Crystal; Symmetry; System; Theory; Formation enthalpy [eV]
CoPd3; Pm-3m; neutral Co-on-Pd antisite defect (Co_Pd), Co-rich limit, 32-atom supercell; GGA-PBE; 0.1
MgSb2O6; P42/mnm; neutral Mg vacancy, 36-atom cell, from the pure elements; r²SCAN; 10.8